First-principles data

Formula	Symmetry	Functional	Mixing energy relative to WMoRuPt and TaMoRuPt in the Pmmm structure [meV atom⁻¹]
TaWMo₂Ru₂Pt₂	Cmmm	SevenNet-0 (machine-learned potential)	3.914